binary-encounter-Bethe (BEB) theory on G0W0 levels//ωB97X-D3(BJ) predicts that gaseous GaCl2(OtBu) (name: (tert-butoxo)dichlorogallium) (remark: not checked against measurements) has a total electron ionization cross section at 100 eV of 21.5 Å², a total electron ionization cross section at 200 eV of 17.4 Å², a total electron ionization cross section at 500 eV of 10.5 Å² and a total electron ionization cross section at 1000 eV of 6.46 Å².
binary-encounter-Bethe (BEB) theory on G0W0 levels//ωB97X-D3(BJ) gives gaseous C2H (name: ethynyl radical) (remark: not checked against measurements) a total electron ionization cross section at 100 eV of 4.00 Å², a total electron ionization cross section at 200 eV of 3.16 Å², a total electron ionization cross section at 500 eV of 1.85 Å² and a total electron ionization cross section at 1000 eV of 1.12 Å².
binary-encounter-Bethe (BEB) theory on G0W0 levels//ωB97X-D3(BJ) predicts that gaseous HfH3(SH) (name: trihydrido(sulfanyl)hafnium) (remark: not checked against measurements) has a total electron ionization cross section at 100 eV of 9.69 Å², a total electron ionization cross section at 200 eV of 7.27 Å², a total electron ionization cross section at 500 eV of 4.10 Å² and a total electron ionization cross section at 1000 eV of 2.45 Å².
binary-encounter-Bethe (BEB) theory on G0W0 levels//ωB97X-D3(BJ) gives gaseous ZrCl4(PH3) (name: tetrachloro(phosphine)zirconium) (remark: not checked against measurements) a total electron ionization cross section at 100 eV of 21.7 Å², a total electron ionization cross section at 200 eV of 16.6 Å², a total electron ionization cross section at 500 eV of 9.45 Å² and a total electron ionization cross section at 1000 eV of 5.65 Å².
binary-encounter-Bethe (BEB) theory on G0W0 levels//ωB97X-D3(BJ) predicts that gaseous BCl2(NHtBu) (name: (tert-butylamino)dichloroborane) (remark: not checked against measurements) has a total electron ionization cross section at 100 eV of 21.4 Å², a total electron ionization cross section at 200 eV of 16.8 Å², a total electron ionization cross section at 500 eV of 9.76 Å² and a total electron ionization cross section at 1000 eV of 5.89 Å².
binary-encounter-Bethe (BEB) theory on G0W0 levels//ωB97X-D3(BJ) predicts that gaseous SnO (name: tin monoxide) (remark: not checked against measurements) has a total electron ionization cross section at 100 eV of 5.86 Å², a total electron ionization cross section at 200 eV of 4.56 Å², a total electron ionization cross section at 500 eV of 2.64 Å² and a total electron ionization cross section at 1000 eV of 1.59 Å².
binary-encounter-Bethe (BEB) theory on G0W0 levels//ωB97X-D3(BJ) gives gaseous COBr (name: bromooxocarbon) (remark: not checked against measurements) a total electron ionization cross section at 100 eV of 6.91 Å², a total electron ionization cross section at 200 eV of 5.48 Å², a total electron ionization cross section at 500 eV of 3.23 Å² and a total electron ionization cross section at 1000 eV of 1.96 Å².
binary-encounter-Bethe (BEB) theory on G0W0 levels//ωB97X-D3(BJ) gives gaseous MoO2Cl(OtBu) (name: (tert-butoxo)chlorodioxomolybdenum) (remark: not checked against measurements) a total electron ionization cross section at 100 eV of 22.8 Å², a total electron ionization cross section at 200 eV of 18.7 Å², a total electron ionization cross section at 500 eV of 11.2 Å² and a total electron ionization cross section at 1000 eV of 6.87 Å².